Simulation summary

r²SCAN+D3(BJ) predicts that C9H5F3MoO3 in No. 1 (at p = 4 GPa) has a distance from H to its farthest first-shell neighbor of 1.074 Å and a relative volume change of -16.07 %. r²SCAN+rVV10 gives C6H6Cl6FeO9Ru2 in No. 2 (at p = 0.5 GPa) a distance from H to its farthest first-shell neighbor of 0.993 Å and a relative volume change of -3.024 %. r²SCAN+D3(BJ) gives C10H4Br2N4S4 in No. 14 (at p = 1 GPa) a distance from H to its farthest first-shell neighbor of 1.081 Å and a relative volume change of -6.588 %. r²SCAN+rVV10 gives Si2H2Cl4 in No. 14 (uniaxial strain ε = +0.5% along [001]) a distance from H to its farthest first-shell neighbor of 1.475 Å.